Task: estimate the r²SCAN result for Ag4Sc (space group I4/m).
Answer: calculated band gap 0.00 eV

Task: estimate the HSE06 result for NpBaO4 (space group Pbcm).
Answer: calculated band gap 3.87 eV

Task: estimate the r2SCAN+rVV10 result for ZnTl2Te2 (space group Ibam).
Answer: calculated band gap 0.53 eV

Task: estimate the HSE06 result for U3KO9 (space group P6/mmm).
Answer: calculated band gap 0.00 eV

Q: What does HSE06 give for Mo12YGd7O48 (space group Cm)?
A: The calculated band gap is 5.06 eV.

Q: What does HSE06 give for SrBaSiS4 (space group P2_1/m)?
A: The calculated band gap is 3.93 eV.

Q: What does HSE06 give for ordered ZnSe0.25S0.75 (space group P-43m)?
A: The calculated band gap is 3.03 eV.

Task: estimate the HSE06 result for RuRb2ONI5 (space group Pnma).
Answer: calculated band gap 2.20 eV

Task: estimate the HSE06 result for Bi8Ni8Pr7Sr (space group F-43m) (remark: 4f levels left out).
Answer: calculated band gap 0.00 eV

Task: estimate the r2SCANh result for Mo2Sc18TeO36 (space group P-3).
Answer: calculated band gap 3.69 eV

Task: estimate the DD-RSH-CAM with spin-orbit coupling result for Ti4PbCa3O12 (space group Pm).
Answer: calculated band gap 3.65 eV

Q: What does HSE06 give for Mg3MoN4 (space group Pmn21)?
A: The calculated band gap is 4.26 eV.